{"compound": "AsBiFe4", "space_group": "Imma, no. 74", "method": "PET-OMat-S (machine-learned potential)", "volume per atom [Å3/atom]": 16.0}
{"compound": "GaMnSn", "space_group": "I4mm, no. 107", "method": "MACE-MPA-0 (machine-learned potential)", "remark": "not the ground state; doubtful: it relaxed to a cell whose proportions differ from the given one's by over 8%", "ΔEf [eV/atom]": 0.09}
{"compound": "Rh9Ti2V", "space_group": "P-3m1, no. 164", "method": "revTPSS", "near-Fermi-level density of states (DOS, window half-width ≈ 0.4 eV) [states/eV per atom]": 0.779}
{"compound": "Y2MnZnC", "space_group": "P4/mmm", "method": "DFT (r2SCAN)", "near-Fermi-level density of states (DOS, window half-width ≈ 0.4 eV) [states/eV per atom]": 0.634, "spin polarization near the Fermi level [%]": 4.11, "maximum spin magnetic moment on a single atom [μ_B]": 3.222}
{"compound": "BiLiRhY", "space_group": "F-43m, no. 216", "method": "PET-MAD-S 1.6 (machine-learned potential)", "volume per atom [Å3/atom]": 19.2}
{"compound": "InScSe3Zn", "space_group": "Cmcm, no. 63", "method": "DFT (r2SCAN)", "orientationally averaged effective hole mass (harmonic average) [m_0]": 0.786}
{"compound": "AsLa2Te", "space_group": "R-3m, no. 166", "system": "+1% biaxial strain in the (11-20) plane", "method": "hybrid DFT (HSE06)", "remark": "without LO-TO splitting", "highest optical phonon frequency at Γ [cm^-1]": 173}
{"compound": "Fe2GaNi", "space_group": "F-43m, no. 216", "method": "PBEsol+DMFT", "maximum dynamically screened moment of a d shell in the paramagnetic state [μ_B]": 2.419, "largest instantaneous d-electron local moment [μ_B]": 2.672}
{"compound": "ZrNi2Al", "space_group": "Fm-3m", "method": "hybrid DFT (HSE06)", "near-Fermi-level density of states (DOS, window half-width ≈ 0.2 eV) [states/eV per atom]": 0.613, "average Fermi velocity [10⁵ m/s]": 4.176}
{"compound": "MgO2Zn", "space_group": "P-3m1, no. 164", "system": "at 5 GPa", "method": "SCAN+rVV10", "volume per atom [Å3/atom]": 9.2}
{"compound": "AlSbSnTe4", "space_group": "R3m, no. 160", "system": "on the lattice of ScSnSbTe4", "method": "hybrid DFT (HSE06)", "calculated VBM–CBM gap [eV]": 0.15}
{"compound": "NbPZr", "space_group": "I4/mmm, no. 139", "method": "PET-OMat-S (machine-learned potential)", "K0 [GPa]": 162}
{"compound": "Pt2Si", "space_group": "I4/mmm", "system": "+1% uniaxial strain along [001]", "method": "MACE-MPA-0 (machine-learned potential)", "remark": "doubtful", "strain-induced change in total energy [meV per atom]": 0.518, "uniaxial stress (tension positive) [GPa]": 1.012}
{"compound": "BaZnSi", "space_group": "P63/mmc", "method": "MACE-MPA-0 (machine-learned potential)", "ΔEf [eV/atom]": -0.37}
{"compound": "Co2NiRu2", "space_group": "P2/m, no. 10", "system": "-2% biaxial strain in the (001) plane", "method": "rev-vdW-DF2", "near-Fermi-level density of states (DOS, window half-width ≈ 0.2 eV) [states/eV per atom]": 1.288, "spin polarization near the Fermi level [%]": -26.87, "maximum spin magnetic moment on a single atom [μ_B]": 1.690}
{"compound": "SnPtO4", "space_group": "Cmmm", "method": "DFT (PBEsol)", "ΔEf [eV/atom]": -1.11}
{"compound": "AlInLa2", "space_group": "Fm-3m, no. 225", "method": "rMS-RPBEl", "near-Fermi-level density of states (DOS, window half-width ≈ 0.2 eV) [states/eV per atom]": 0.429, "average Fermi velocity [10⁵ m/s]": 4.283}
{"compound": "AuPd2Zn3", "space_group": "P4/mmm, no. 123", "system": "+1% biaxial strain in the (001) plane", "method": "optB86b-vdW", "near-Fermi-level density of states (DOS, window half-width ≈ 0.2 eV) [states/eV per atom]": 0.315, "strain-induced change in total energy [meV per atom]": 0.442, "mean in-plane stress (negative in compression) [GPa]": 0.668}
{"compound": "CGe4SiSn2", "space_group": "Fmm2, no. 42", "system": "+2.4% uniaxial strain along [001]", "method": "HSE03", "calculated VBM–CBM gap [eV]": 0.00}
{"compound": "AlGa2NP2", "space_group": "I-4m2, no. 119", "system": "-3.6% biaxial strain in the (001) plane", "method": "hybrid DFT (HSE06)", "calculated VBM–CBM gap [eV]": 1.17}
{"compound": "As2Cu3K3", "space_group": "R-3m, no. 166", "method": "DFT (LDA)", "ΔEf [eV/atom]": -0.30}
{"compound": "MnPtCu2", "space_group": "I4/mmm", "system": "+4.5% uniaxial strain along [110], other dimensions held", "method": "hybrid DFT (HSE06)", "net magnetization [μB/atom]": 1.15}
{"compound": "BiP4Sb3Se4", "space_group": "P1, no. 1", "method": "r²SCAN+D3(BJ)", "calculated density [g cm⁻³]": 4.955, "mean nearest-neighbour (NN) spacing [Å]": 2.363, "cell parameter a [Å]": 6.246, "b-axis lattice constant [Å]": 7.598, "unit cell dimension c [Å]": 8.206, "mean first-shell distance at the Se site [Å]": 2.281}
{"compound": "cadmium germanium nitride", "space_group": "I-42d, no. 122", "system": "+1.6% biaxial strain in the (001) plane", "method": "DFT (PBEsol)", "calculated VBM–CBM gap [eV]": 0.75}
{"compound": "NaPRb2", "space_group": "P6_3/mmc, no. 194", "system": "+0.75% biaxial strain in the (0001) plane", "method": "DFT (PBEsol)", "remark": "without LO-TO splitting", "highest optical phonon frequency at Γ [cm^-1]": 171}
{"compound": "Nb2Pd", "space_group": "Fmmm, no. 69", "system": "-1% biaxial strain in the (100) plane", "method": "OFR2", "volume per atom [Å3/atom]": 16.4}
{"compound": "CaZnO2", "space_group": "I41/amd", "method": "DFT (PBEsol)", "remark": "without LO-TO splitting", "highest optical phonon frequency at Γ [cm^-1]": 511}
{"compound": "Al3GeSr2", "space_group": "R-3m, no. 166", "method": "DFT (r2SCAN)", "300 K lattice-scattering resistivity in the basal plane [micro-ohm cm]": 28.05, "phonon contribution to the c-axis resistivity at 300 K [micro-ohm cm]": 37.13, "average distance an electron travels between collisions at 300 K [nm]": 6.530}
{"compound": "BaMg4Sr", "space_group": "Imm2, no. 44", "method": "DFT (PBEsol)", "longitudinal wave velocity of the polycrystalline aggregate [km s⁻¹]": 3.632, "isotropic aggregate VS [km s⁻¹]": 1.889, "ΘD (elastic) [K]": 195.7}
{"compound": "Sc2TeS", "space_group": "P63/mmc", "system": "-3.6% biaxial strain in the (0001) plane, other dimensions held", "method": "DFT (r2SCAN)", "mean nearest-neighbour (NN) spacing [Å]": 2.618, "min. Sc–1NN distance [Å]": 2.528, "distance from Sc to its farthest first-shell neighbor [Å]": 2.528}
{"compound": "ZrCu2In", "space_group": "Fm-3m", "method": "rMS-RPBEl", "ΔEf [eV/atom]": -0.29}
{"compound": "AsIn4P3", "space_group": "P-43m, no. 215", "method": "PET-OMat-S+D3(BJ) (machine-learned potential)", "ΔEf [eV/atom]": -0.18}